formula  space group  theory  electrons per atom (filled shells, Hg 5d)  band centre from the Fermi level (filled shells, Hg 5d) [eV]  electrons per atom (filled shells, F 2p)  band centre from the Fermi level (filled shells, F 2p) [eV]
Hg2Fr2F7  C2/m  r2SCAN meta-GGA  9.7  -5.00  5.7  -2.55